Simulation summary

With MS-PBEl, we obtain for Sn_Ga in tetragonal Zr5Co2Ga (space group I4/mcm) (1 in 4) a substitution energy E_sub of -0.1 eV.
With r²SCAN, we obtain for a neutral Ni-on-Zn antisite (next to 10 Zn) in YNiZn11 (space group P-1) (26-atom cell) an average outward displacement of the defect's nearest neighbors of -0.065 angstrom and a displacement d_max of the most displaced host atom of 0.116 angstrom.
Calculations on the (100) surface of Cs2NbCl4I2 (space group I4/mmm) (11.6 Å film) with PET-OMat-S (machine-learned potential) yield a γ_surf of 0.1 J m-2.
With GGA-PBEsol, we obtain for V_N× (next to 2 Ru) in orthorhombic La2RuN3 (space group Immm) (30-atom cell) a D(E) averaged from about 0.4 eV below to about 0.4 eV above E_F of 0.589 states/eV per atom.